DFT results

Task: estimate the transition-state theory on rev-vdW-DF2//r2SCAN+rVV10 (no better than guessing on published processes) result for the initial uptake of W(CO)6 with no inhibitor on bare TiN(100) versus amorphous SiO2 with 4.1 OH per nm² (p_precursor = 10 Pa) (remark: this method missed its lab check on sticking probabilities; first steps on ideal surfaces, not a film's selectivity; one patch of a glass that a learned potential made; the limits are for a further step that takes 1 s or no time; the slab has a lower form; this approach missed its lab check on selectivity).
Answer: lower limit of log10 of the uptake rate on TiN(100) over that on SiO2 at 150 °C 8.2, lower limit of log10 of the uptake rate on TiN(100) over that on SiO2 at 250 °C 3.9, lower limit of log10 of the uptake rate on TiN(100) over that on SiO2 at 350 °C 1.0, upper limit of log10 of the uptake rate on TiN(100) over that on SiO2 at 150 °C 14.0, upper limit of log10 of the uptake rate on TiN(100) over that on SiO2 at 250 °C 11.7 and upper limit of log10 of the uptake rate on TiN(100) over that on SiO2 at 350 °C 9.8